Calculated properties

formula  symmetry  case  method  remark  average DOS within approximately ±0.4 eV of the Fermi level [states/eV per atom]
Hf₂TiCN₂  #164  Mn on the Ti site, 1 of 4 replaced  PBE  doubtful  0.326